Calculated properties

| formula | symmetry | system | theory | remark | pair interaction energy (negative = attractive) [eV] |
|---|---|---|---|---|---|
| Cu₁₀Sn₅Te₁₃I₂ | No. 8 | middle pair | DFT-LDA | doubtful: it includes the strain energy of another functional's geometry | -0.516 |
| Pd₆Bi₅AsSb₂ | No. 1 | far pair | rev-vdW-DF2 | doubtful: it includes the strain energy of another functional's geometry | -0.154 |
| Pt12HfIn7 | P3m1 | middle pair | r2SCAN+D3(BJ)-ATM+SOC | doubtful: it includes the strain energy of another functional's geometry | -0.668 |
| Li2H2Zn2C2SeO7 | Cm | close pair | MACE-MPA-0 (machine-learned potential) | - | 0.193 |
| In2Al6SnSb7 | Imm2 | far pair | HSE | doubtful: it includes the strain energy of another functional's geometry | -0.242 |
| Cd3Hg2ZnSbSe5 | P1 | close pair | HSE | doubtful: it includes the strain energy of another functional's geometry | -1.131 |
| In₃TiGa₅Sb₉ | No. 9 | far pair | optPBE-vdW | doubtful: it includes the strain energy of another functional's geometry | 0.061 |
| Ta7BiGa4C4 | P-6m2 | middle pair | GGA-PBEsol | doubtful | -0.627 |
| Ca₄Ir₄SO₁₃ | No. 1 | close pair | MACE-MPA-0 (machine-learned potential) | - | 0.067 |
| Rb₂I₂Cl₁₁F | No. 8 | far pair | HSE | doubtful: it includes the strain energy of another functional's geometry | -0.077 |
| Nb₃W₉S₁₆Cl₂Te₆ | No. 8 | far pair | r²SCAN | doubtful: it includes the strain energy of another functional's geometry | -1.167 |
| Nb₉Ni₂Pt₁₆ | No. 12 | far pair | SevenNet-0 (machine-learned potential) | - | -0.022 |